Computed values

With r2SCAN, we obtain for the D019 Ti3In(0001) surface (film 4.7 angstroms in thickness) an electron work function of 4.30 eV.
With PBEsol, we obtain for a neutral calcium-site vacancy in Ca2 K3 O6 Sb1 [No. 70] (24-site supercell) a M_tot per cell of 2 μB and a largest on-site spin moment of 0.252 μB.